Calculated properties

[PBEsol] trigonal scandium indium gallium nitride (ScIn₄GaN₆) (P3), Va_In (q = 0) (site 1 of 2), supercell size: 36 atoms, reference: pure elements: formation enthalpy = 6.6 eV
[r2SCAN+D3(BJ)-ATM] orthorhombic Ag₇Cu intermetallic (Cmmm), Va_Ag (q = 0) (next to 12 Ag), 32-atom supercell, Ag-rich conditions: formation enthalpy = 0.9 eV
[r2SCAN-L] tetragonal magnesium molybdenum silicide (MgMo₂Si₂) (P4/mbm), Mg_Mo (q = 0), supercell size: 30 atoms, reference: pure elements (remark: doubtful: it includes the strain energy of another functional's geometry): formation enthalpy = 2.0 eV
[r2SCAN+rVV10] Ta2W3S9Se (R3m), neutral W vacancy (site 1 of 3), 45-atom cell, from the pure elements: formation enthalpy = 5.4 eV